Calculated properties

When a nanosheet of HgPH3 (P21/m) (3-layer stack) is calculated with HSE06, the E_vac − E_CBM is 2.60 eV.

We ran HISS on the (100) surface of CdHgSSe (Pmn21) (6.3 Å film) and found that its E_vac − E_CBM is 3.96 eV.

When the (001) facet of Ba2GeO4 (dibarium germanate) (I4/mmm) (film thickness 19.4 Å) is calculated with HSE06, the E_vac − E_CBM is 0.62 eV.

We ran SOGGA on the (100) surface of CsVSSe2 (P-1) (10.9 Å film) and found that its E_vac − E_CBM is 3.79 eV.

We ran HSEsol on the (11-20) facet of CsAcS2 (R-3m) (film thickness 8.9 Å) and found that its E_vac − E_CBM is 1.49 eV.

When the (100) facet of Cs2MgCl4 (I4/mmm) (film thickness 12.6 Å) is calculated with MVS, the E_vac − E_CBM is 0.73 eV.

We ran HSEsol on the (010) surface of CoRhAs2 (P21/m) (3.5 Å film) (remark: doubtful) and found that its E_vac − E_CBM is 5.12 eV.

When a nanosheet of SrS2O6 (strontium dithionate) (R3) (1 layer thick) is calculated with r²SCAN+D3(BJ), the E_vac − E_CBM is 1.87 eV.

We ran r²SCAN+rVV10 on the (100) facet of Tl3ClBr2 (Immm) (film thickness 11.5 Å) and found that its E_vac − E_CBM is 3.23 eV.

We ran PBEsol on the (010) surface of InGaAl3Sb5 (Cm) (6.6 Å film) and found that its E_vac − E_CBM is 4.82 eV.

When the (100) facet of Ba2SeTe (Pmmn) (film thickness 11.9 Å) is calculated with BLYP, the E_vac − E_CBM is 2.21 eV.

We ran HSE06 on the (110) facet of RbSnCl2I (P-1) (film thickness 18.4 Å) and found that its E_vac − E_CBM is 3.08 eV.

When a nanosheet of Sb3AsS6 (P21/m) (2-layer stack) is calculated with HSEsol, the E_vac − E_CBM is 4.66 eV.

When the (010) surface of LuSeO3F (P21/m) (13.8 Å film) is calculated with r2SCAN, the E_vac − E_CBM is 2.63 eV.

When the (11-20) facet of Y2CN2O2 (P-3m1) (film thickness 9.2 Å) is calculated with HSE12, the E_vac − E_CBM is 1.11 eV.

When the (100) facet of Li2TlAsS4 (I-42m) (film thickness 13.2 Å) is calculated with HSE06, the E_vac − E_CBM is 3.93 eV.

When the (11-20) facet of LaOH (R-3m) (film thickness 6.0 Å) is calculated with HISS, the E_vac − E_CBM is 1.01 eV.

When the (11-20) surface of BaBePH (P3m1) (6.0 Å film) is calculated with PBEsol, the E_vac − E_CBM is 2.79 eV.

We ran r2SCAN on the (010) facet of SrCrMn2F8 (Cmmm) (film thickness 11.1 Å) (remark: not the ground state) and found that its E_vac − E_CBM is 2.67 eV.

When the (010) surface of Al2AsSb (R-3m) (3.8 Å film) is calculated with HSE06 (remark: doubtful), the E_vac − E_CBM is 4.54 eV.

We ran r2SCAN on the (100) facet of Cs2MoOBr5 (I4mm) (film thickness 15.0 Å) and found that its E_vac − E_CBM is 4.63 eV.

We ran LDA on the (11-20) facet of In2Ga2AsSb3 (P3m1) (film thickness 11.0 Å) and found that its E_vac − E_CBM is 4.35 eV.

We ran LDA on the (100) facet of CsTl2NbTe4 (I-42m) (film thickness 12.3 Å) and found that its E_vac − E_CBM is 4.01 eV.

When a nanosheet of BiGaSnTe (R3m) (1 layer thick) is calculated with LDA (remark: doubtful), the E_vac − E_CBM is 4.19 eV.

When a sheet of In3GaSe4 (Cm) (1 layer) is calculated with TASK (remark: doubtful), the E_vac − E_CBM is 3.53 eV.

We ran r2SCAN on the (11-20) surface of Al2B2P3As (P3m1) (3.5 Å film) and found that its E_vac − E_CBM is 4.12 eV.

We ran HSE06 on the (010) surface of InAlTe3 (Cc) (6.4 Å film) and found that its E_vac − E_CBM is 4.09 eV.

When the (100) facet of Ga3NAsSb (Imm2) (film thickness 5.6 Å) is calculated with HISS, the E_vac − E_CBM is 4.53 eV.

When the (110) facet of AgBiF4 (I41md) (film thickness 10.8 Å) is calculated with LDA, the E_vac − E_CBM is 4.09 eV.

When the (001) facet of Sn2Si5 (C2/m) (9.2 Å thick hydrogen-passivated film) is calculated with PBEsol, the E_vac − E_CBM is 4.06 eV.

We ran r2SCAN on the (11-20) facet of CsGeSbBr6 (P312) (film thickness 10.8 Å) and found that its E_vac − E_CBM is 3.79 eV.

We ran AM05 on cadmium replacing zinc in a sheet of SnZnSSe (substitution level 1/9) (remark: doubtful) and found that its E_vac − E_CBM is 3.86 eV.